Calculated properties

1. Cd3GaO4 [Pmn21]: HSE06 hybrid DFT formation energy from the elements -1.2 eV/atom
2. CuAlGeSe₄ [#82], neutral point defect V_Se, in the selenium-rich limit: r2SCAN meta-GGA formation enthalpy 2.3 eV
3. Rb8Na16Sb8Se31S [Cm]: HSEsol theoretical VBM–CBM gap 2.6 eV
4. La₂AlGe₂ [#71]: r2SCAN meta-GGA shear modulus G 44 GPa, Young's modulus 109 GPa